Simulation summary

Formula  Symmetry  Case  Functional  Remark  Result
MgGeN2  R-3m  -  DFT-PBEsol  -  hole mass (harmonic mean over directions) 0.696 m_e
layered LiCoO2  R-3m  -2% biaxial strain in the (10-10) plane  DFT-PBEsol  doubtful  hole mass (harmonic mean over directions) 3.714 m_e; mean in-plane stress, positive in tension -7.077 GPa
MgZnSSe  P3m1  at 1.5 GPa  LDA (VWN)  -  hole mass (harmonic mean over directions) 0.495 m_e
zinc-blende BeS  F-43m  +1.6% uniaxial strain along [111]  DFT-PBEsol  -  hole mass (harmonic mean over directions) 0.459 m_e; energy relative to the unstrained cell 1.957 meV/atom; uniaxial stress, positive in tension 2.996 GPa
zinc indium selenide  I-4  -  mBJ  -  hole mass (harmonic mean over directions) 0.403 m_e
AlB2N3  I-4m2  ε_biax = -1.6% in the (001) plane  DFT-PBEsol  doubtful  hole mass (harmonic mean over directions) 0.774 m_e
cubic boron monophosphide  -  shear strain of +3.38% between the [110] and [001] directions  revPBE  -  hole mass (harmonic mean over directions) 0.291 m_e
cubic aluminium arsenide  -  2 GPa  rVV10  -  hole mass (harmonic mean over directions) 0.223 m_e
Zn2STe  P-4m2  (001)-plane biaxial strain: +3.6%, cell clamped out of plane  DFT (LDA)  -  hole mass (harmonic mean over directions) 0.204 m_e; energy relative to the unstrained cell 25.39 meV/atom; mean in-plane stress, positive in tension 4.583 GPa
CuAu-ordered GaAlN2  -  ε_biax = +1.6% in the (001) plane  PBE+D3(BJ)  -  hole mass (harmonic mean over directions) 0.530 m_e
CaCSe3  R-3c  -  DFT-PBE  doubtful  hole mass (harmonic mean over directions) 1.116 m_e
CaCN2  R-3m  on the lattice of CdCN2  DFT-PBEsol  -  hole mass (harmonic mean over directions) 0.744 m_e